crystal, space group, case, theory, remark, result
CsCu2BiCl6, R-3, under uniaxial strain of -1% in the [0001] direction, RS-DDH, -, calculated energy band gap 4.55 eV
VS, P-6m2, -, r²SCAN, -, product of resistivity and electron mean free path in the ab plane 11.57 10⁻¹⁶ Ω m²; ρλ along the c-axis 6.760 10⁻¹⁶ Ω m²
B2NP, P-4m2, at 6 gigapascals, DD-RSH-CAM, -, calculated min. direct gap 2.178 eV
LiScBr4, P2/m, -, LDA, -, orientationally averaged effective hole mass (harmonic average) 0.888 mₑ
Zr2SSeTe2, P3m1, at 1.5 gigapascals, r²SCAN+D3(BJ), -, (V − V_0)/V_0 -4.455 %
LiRhS2, P-3m1, -, r²SCAN, -, calculated energy band gap 1.07 eV
HfRuCu4, F-43m, -, HSE06, -, electronic density of states near the Fermi level (within about 0.2 eV) 0.555 states/eV per atom
YPdCdGe2, I-4m2, -, HSE06, -, E_form -0.65 eV atom⁻¹
Bi2S2Te, C2/m, +1.5% uniaxial strain along [100], r²SCAN+D3(BJ), -, volume per atom 28.9 Å³ per atom
Sn2S3Te, P3m1, -, r²SCAN+rVV10, -, volume per atom 25.3 Å³ per atom
CrMn2Ni, P4/mmm, under uniaxial strain of +0.75% in the [100] direction, PBEsol+DMFT, -, maximum PM-phase persistent d-shell moment 3.435 μB; highest instantaneous on-site magnetic moment of the d electrons 3.621 μB
Ca3PbO5, P-43m, -, LDA, -, orientationally averaged effective hole mass (harmonic average) 1.542 mₑ
Sr5MgS6, C2/m, -, PBEsol, -, volume per atom 25.1 Å³ per atom
SnSi2CGe2, I-4m2, -, r²SCAN, doubtful, electronic density of states near the Fermi level (within about 0.2 eV) 0.215 states/eV per atom
RbSbTe2, R-3m, -, r²SCAN, -, m_e* 0.16 mₑ
AlLa2, C2/c, -, SevenNet-l3i5 (machine-learned potential), doubtful: it relaxed to a cell whose proportions differ from the given one's by over 8%, E_form -0.26 eV atom⁻¹
BaSr3Bi2O, Immm, -, r²SCAN, -, E_form -1.65 eV atom⁻¹
Cs3ClBr2, P-3m1, -, PBEsol+SOC, -, m_e* 0.37 mₑ
LaMgPd2Zn, I-4m2, at the lattice parameters of SrMgPd2Zn, r²SCAN, -, average nearest-neighbor distance 2.758 Å; average of the 16 shortest interatomic distances from the La site 3.432 Å
Hf2TaTi3N6, R32, -, PBEsol, without LO-TO splitting, ω_max(Γ) 688 cm-1
Rb2AsPSe6, Imm2, -, r²SCAN, -, E_form -0.58 eV atom⁻¹
Au6TaNbS8, P-4m2, -, PBEsol, -, m_e* 0.23 mₑ
Sc4HfTiIn6, I4/mmm, (001) plane strained biaxially by +1.5%, r²SCAN, without LO-TO splitting, ω_max(Γ) 238 cm-1
HgCd2STe2, C2, -, r²SCAN, -, transverse acoustic velocity v_T in polycrystalline form 1.601 km s⁻¹; Θ_D (elastic) 174.4 K
CaHfSiO5, C2/c, -, PBEsol, -, volume per atom 12.6 Å³ per atom
NbVF6, I4/mmm, -, HSE06, -, Hill-averaged shear modulus G_H 28.37 GPa; isotropic Young's modulus in the Voigt–Reuss–Hill (VRH) scheme 76.06 GPa; maximum spin magnetic moment on a single atom 2.404 μB; Poisson's ratio (Voigt–Reuss–Hill average) 0.340
BaLa2Co, R3m, -, BLYP, -, electronic density of states near the Fermi level (within about 0.2 eV) 0.943 states/eV per atom; mean Fermi velocity ⟨v_F⟩ 2.870 10⁵ m/s
CsGaTe2, P4_2/m, -, r²SCAN, without LO-TO splitting, ω_max(Γ) 237 cm-1
ZrMoNiSi3, Amm2, -, HSEsol, -, frequency of the lowest Γ-point optical mode (negative values denote imaginary frequencies) 149.0 cm-1
BaPt2Zn4, I4/mmm, -, HSE06, -, bulk elastic modulus 98 GPa
In2NP, P3m1, (0001) plane strained biaxially by +1.5%, PBEsol, -, volume per atom 20.4 Å³ per atom
Al4NSb3, I-42m, under uniaxial strain of +1.5% in the [110] direction, r²SCAN-L, -, volume per atom 23.0 Å³ per atom